Simulation summary

Crystal & Space group & Case & Method & Remark & Result \\
\hline
MgCd2ZnO4 & C2/m & neutral O vacancy (next to 3 Cd, 1 Mg and 2 Zn), 32-atom cell & DFT (r2SCAN) & - & calculated largest gap near E$_F$ 1.189 eV; calculated gap between the highest occupied and lowest unoccupied levels 1.189 eV \\
rhombohedral Mg$_4$Pt$_3$ & #166 & - & DFT-PBEsol & without LO-TO splitting & highest-frequency Γ mode without LO–TO splitting 317 cm⁻¹ \\
rhombohedral MgVN$_2$ & #166 & (10$\bar{1}$0) facet, 5.8 Å thick & mBEEF & - & total magnetic moment per atom 0.25 μ_B/atom \\
tetragonal Fe$_9$CoPt$_2$ & #123 & Zn$_\text{Fe}$ defect (site 1 of 4), 1 in every 18 substituted & DFT (r2SCAN) & - & density of electronic states g(E) within roughly 0.4 eV on either side of the Fermi level 0.537 states/eV per atom; spin polarization P close to the Fermi level -50.34 %; M$_{tot}$ per cell 54.19 μB; largest single-site spin moment (m$_{max}$) 3.101 μB \\